{"formula": "BeZnO2", "sg": "I-42d", "case": "(110) surface, 7.6 Å film", "xc": "DFT-PBE", "surface energy [J/m2]": 1.0}
{"formula": "InGaAsBi", "sg": "R3m, rhombohedral", "case": "(11-20) surface plane, 13.2 Å film", "xc": "DFT (LDA)", "remark": "doubtful: it includes the strain energy of another functional's geometry", "surface energy [J/m2]": 0.5}
{"formula": "PdAuSn8", "sg": "C222", "case": "(010) surface, 5.9 Å film", "xc": "DFT-PBE", "surface energy [J/m2]": 0.2}
{"formula": "ordered Ta0.5Nb0.5N", "sg": "Imm2, orthorhombic", "case": "(100) surface plane, 8.8 Å film", "xc": "DFT-PBE", "remark": "doubtful: it includes the strain energy of another functional's geometry", "surface energy [J/m2]": 3.2}
{"formula": "monoclinic Ga2O3", "case": "(100) surface plane, 12.1 Å film", "xc": "PET-OMAD-S (machine-learned potential)", "surface energy [J/m2]": 0.5}
{"formula": "In2Ga2AlSb5", "sg": "R3m, rhombohedral", "case": "(11-20) surface plane, 6.8 Å film", "xc": "PET-MAD-S 1.6 (machine-learned potential)", "surface energy [J/m2]": 0.5}
{"formula": "Ge5C3", "sg": "Cm, monoclinic", "case": "(010) surface plane, 6.7 Å film", "xc": "PET-OMat-S (machine-learned potential)", "surface energy [J/m2]": 0.2}
{"formula": "W2B", "sg": "I4/mcm, tetragonal", "case": "(101) surface plane, 5.4 Å film", "xc": "DFT-PBE", "surface energy [J/m2]": 3.4}